DFT results

Crystal & Symmetry & Case & Method & Remark & Activation energy of diffusion at a fixed vacancy concentration [eV] \\
\hline
hexagonal TaN & P$\bar{6}$2m & vacancy-assisted Cu migration, substitutional on the Ta site, paired with V_Ta & RPBE on r2SCAN geometries & the same calculation in r2SCAN missed its lab check; may not be converged with the cell's size & 3.58 \\
orthorhombic TiSi$_{2}$ & Cmcm & vacancy-assisted Rh migration, Si-site substitution plus Si vacancy, a < c < b cell convention & DFT-r2SCAN & this method missed its lab check & 1.39 \\
tetragonal Ti$_{2}$N & P4$_{2}$/mnm & vacancy-assisted Nb migration, substitutional on the Ti site, paired with V_Ti & RPBE on r2SCAN geometries & the same calculation in r2SCAN missed its lab check & 2.57 \\
hexagonal ZrB$_{2}$ & P6/mmm & vacancy-assisted Si migration, substitutional on the Zr site, paired with V_Zr & RPBE on r2SCAN geometries & the same calculation in r2SCAN missed its lab check; may not be converged with the cell's size & 3.30 \\
cubic IrAl & Pm$\bar{3}$m & vacancy-assisted Ag migration, substitutional on the Al site, paired with V_Al & DFT-r2SCAN & this method missed its lab check; the ideal crystal is unstable in this method; may not be converged with the cell's size & 2.90 \\
cubic HfN & Fm$\bar{3}$m & vacancy-assisted Ge migration, substitutional on the N site, paired with V_N & DFT-r2SCAN & this method missed its lab check & 3.38 \\
cubic NiSi$_{2}$ & Fm$\bar{3}$m & vacancy-assisted Cu migration, substitutional on the Si site, paired with V_Si & optB86b-vdW on r2SCAN geometries & the same calculation in r2SCAN missed its lab check & 1.64 \\
Nb2N & P-31m & Y migration by the vacancy mechanism, on Nb's site, paired with a vacancy of Nb & RPBE on r2SCAN geometries & the same calculation in r2SCAN missed its lab check & 3.11 \\
orthorhombic Ni$_{2}$Si & Pnma & vacancy-assisted Mo migration, Ni-substitutional, in a pair with V_Ni, axes chosen so that c > a > b & DFT-r2SCAN & this method missed its lab check & 1.69 \\
tetragonal Nb$_{4}$N$_{3}$ & I4/mmm & vacancy-assisted Si migration, substitutional on the Nb site, paired with V_Nb & optB86b-vdW on r2SCAN geometries & the same calculation in r2SCAN missed its lab check & 3.16 \\
orthorhombic RhSi & Pnma & vacancy-assisted Os migration, Rh-substitutional, in a pair with V_Rh, axes chosen so that c > a > b & PBEsol on r2SCAN geometries & the same calculation in r2SCAN missed its lab check & 3.10 \\
cubic RuTi & Pm$\bar{3}$m & vacancy-assisted Mg migration, substitutional on the Ru site, paired with V_Ru & optB86b-vdW on r2SCAN geometries & the same calculation in r2SCAN missed its lab check; an upper bound & 3.99 \\